{"compound": "tetragonal Sc2YN3", "space_group": "No. 139", "system": "biaxial ε∥ = -1.5%, (110) plane", "method": "PBEsol", "density of states N(E) averaged over approximately EF ± 0.2 eV [states/eV per atom]": 0.028, "elastic strain energy [meV per atom]": 8.298, "average in-plane stress (σxx + σyy)/2 (tensile > 0) [GPa]": -7.193}
{"compound": "MnZrO3", "space_group": "R-3", "system": "on the lattice of MnTiO3", "method": "PBE+U", "magnetization M [Bohr magnetons per atom]": 0.00}
{"compound": "orthorhombic In4Ni", "space_group": "No. 68", "system": "biaxial ε∥ = -1%, (001) plane", "method": "PBE", "atomic volume [Å³ per atom]": 23.2}
{"compound": "orthorhombic Pb2SbTaO6", "space_group": "No. 38", "method": "PBEsol", "directionally averaged hole effective mass (harmonic mean) [m0]": 0.483}